Calculated properties

compound, case, theory, remark, "log₁₀ of the Arrhenius prefactor for the surface reaction starting from the adsorbed state, in s⁻¹, at 250 °C", "log10 of the first-order rate constant for reaction of the adsorbed species, in s⁻¹, at 250 °C"
bare Ru(0001) surface, "reaction [C5H14NSi]* + AlMe3 → Me* + [C5H14NSi]AlMe2* (AlMe3 = trimethylaluminium) at a full inhibitor layer of (dimethylamino)trimethylsilane (bound by SiMe3(NMe2) → SiC5H14N* + ½ H2; 1.9 per nm²), 1.57 nm² supercell, gas pressure 10 Pa", transition-state theory on r²SCAN+rVV10, not checked against measurements; an unconfirmed saddle; with estimated vibrations, 13.1, -1.1
"amorphous SiO2 with 4.1 OH per nm², carrying the product of O-H* + Ru(EtCp)(dmpd) → O-Ru(EtCp)* + Hdmpd", "reaction Ru(EtCp)* + H2 → RuH(EtCp)* + H* (with that H on an atom that held the fragment), 1.45 nm² supercell, gas pressure 10 Pa", transition-state theory on r²SCAN+rVV10, not checked against measurements; one patch of a glass that a learned potential made; the precursor's own reaction is doubtful; the reference surface isn't in its lowest form; the reference surface relaxed to a lower form; the slab has a lower form, 12.8, 5.0
bare W(110) surface, "reaction Hf(MeCp)2Me(OMe) → Hf(MeCp)2(OMe)* + Me* (Hf(MeCp)2Me(OMe) = methoxo(methyl)bis(methylcyclopentadienyl)hafnium) at a full inhibitor layer of bis(dimethylamino)dimethylsilane (bound by SiMe2(NMe2)2 → SiC4H12N* + C2H6N*; 1.3 per nm²), 1.48 nm² supercell, gas pressure 10 Pa", transition-state theory on r²SCAN+rVV10, "not checked against measurements; an unconfirmed saddle; the inhibitors move aside, over an unknown barrier; with estimated vibrations", 9.7, -9.0
amorphous Si₃N₄ with surface densities of 4.3 NH₂ and 4.3 NH per nm², "reaction Mo(CO)6 → MoC6O6(NH2)* (in which the surface's Si-N bond parts, with what it took from the surface in brackets) at a full inhibitor layer of 2,2,6,6-tetramethyl-3,5-heptanedione (enol) (bound by Hthd + NH2* → C11H19O2* + NH3; 1.7 per nm²), 1.16 nm² supercell, gas pressure 10 Pa", transition-state theory on r²SCAN+rVV10, "not checked against measurements; from a constrained structure, not a true saddle; its edge-sharing tetrahedra may be unusually reactive; one patch of a glass that a learned potential made; the slab has a lower form; with estimated vibrations", 12.2, -31.4